InNaS2 (space group I-42d) by DFT-r2SCAN => hole mass (harmonic mean over directions) 0.722 m_e
Ge5S2Se3 (space group I4/mmm) by PET-MAD-S 1.6 (machine-learned potential) => volume 21 Å³ per atom
CdClI (space group P2/m) by HSE06+D3 => calculated band gap 3.4 eV
NiUP2 (space group P4/nmm) by PET-OMat-S (machine-learned potential) => energy of formation -0.8 eV per atom
SnPb4S3Se2 (space group I4/mmm) by PET-MAD-S 1.6 (machine-learned potential) => bulk modulus 52 GPa
BiZn2CdSb (space group P-3m1), -0.5% biaxial strain in the (0001) plane by DFT-HSE06 => density of states within about 0.2 eV of the Fermi level 0.230 states/eV per atom
NiCuTi4 (space group P4/mmm), at 2 GPa by EAM (force field) (remark: doubtful: it relaxed to a cell whose proportions differ from the given one's by over 8%) => volume 15 Å³ per atom
ZnCuZr6 (space group Pm-3) by DFT-PBEsol => calculated band gap 0.0 eV